Simulation summary

Calculations on Mg11Al6Ti6O32 [#166] with r²SCANh yield a magnetic moment of 0.0 μ_B/atom.